DFT results

An O atom (neighbours Ga at 1.83 Å (which has 4 O), Zn at 1.90 Å (3 O), In at 2.10 Å (5 O); 2.88 Å from the defect) at an O vacancy (charge +2; the missing O was bonded to 2 Ga and 1 Zn; nearest metals Ga at 2.5 Å, Ga at 2.9 Å, Zn at 3.0 Å, Ga at 3.6 Å and In at 3.8 Å) in underdense amorphous InGaZnO₄ of density 4.75 g/cm³ (broadening of 1 eV, energy axis shifted so the ZnO peak matches experiment) was studied in LAK with a full core hole on r2SCAN geometries (remark: not checked against measurements; a learned potential made the glass), where its absolute height of the 1st of 4 peaks in the oxygen K-edge absorption spectrum equals 1.43 Mb, its oxygen K-edge photoabsorption cross section at peak 2 of 4 equals 0.58 Mb, its O K-edge XANES peak cross-section (peak 3 of 4) equals 0.41 Mb and its photoabsorption cross-section σ at O K-edge peak 4 of 4 equals 0.39 Mb.